- alpha-Al2O3 (R-3c), F on O's site next to Ga on Al's site, charge 0, spin 1/2, about C1 symmetry, nucleus: O with 3 Al at 1.81 to 1.93 Å and 1 Ga at 2.25 Å, 2.25 Å from the atom with the most spin: DFT-HSE06 (remark: this charge is never the stable one) smallest-magnitude principal value of the ¹⁷O hyperfine tensor -66.8 MHz, ¹⁷O HFC principal value A$_{ii}$ (second largest in magnitude) -67.0 MHz, oxygen-17 hyperfine interaction tensor eigenvalue farthest from zero -94.8 MHz, A$_{iso}$^core(¹⁷O) 6.39 MHz
- MgO (Fm-3m, #225), (Ti$_\text{Mg}$ + B$_\text{Mg}$) complex, charge +2, spin 1/2, about C1 symmetry, nucleus: O with 1 Ti at 2.01 Å and 4 Mg at 2.02 to 2.11 Å, 2.01 Å from the atom with the most spin: DFT-HSE06 smallest-magnitude principal value of the ¹⁷O hyperfine tensor -4.47 MHz, ¹⁷O HFC principal value A$_{ii}$ (second largest in magnitude) 5.06 MHz, oxygen-17 hyperfine interaction tensor eigenvalue farthest from zero 6.29 MHz, A$_{iso}$^core(¹⁷O) 0.99 MHz
- m-HfO$_{2}$, (V$_\text{Hf}$ + S$_\text{O}$) complex, charge -1, spin 1/2, on the O site with 3 Hf at a mean 2.08 Å, about C1 symmetry, nucleus: O with 3 Hf at 2.05 to 2.10 Å, 2.76 Å from the atom with the most spin: DFT-HSE06 (remark: this charge is never the stable one) smallest-magnitude principal value of the ¹⁷O hyperfine tensor -5.01 MHz, ¹⁷O HFC principal value A$_{ii}$ (second largest in magnitude) -5.08 MHz, oxygen-17 hyperfine interaction tensor eigenvalue farthest from zero -10.8 MHz, A$_{iso}$^core(¹⁷O) 1.26 MHz
- monoclinic ZrO$_{2}$ (P2$_{1}$/c, #14), Ta$_\text{Zr}$ center, charge 0, spin 1/2, about C1 symmetry, nucleus: O with 1 Ta at 2.15 Å and 3 Zr at 2.18 to 2.29 Å, 2.15 Å from the atom with the most spin: DFT-HSE06 smallest-magnitude principal value of the ¹⁷O hyperfine tensor 5.30 MHz, ¹⁷O HFC principal value A$_{ii}$ (second largest in magnitude) 6.09 MHz, oxygen-17 hyperfine interaction tensor eigenvalue farthest from zero -6.47 MHz, A$_{iso}$^core(¹⁷O) 1.74 MHz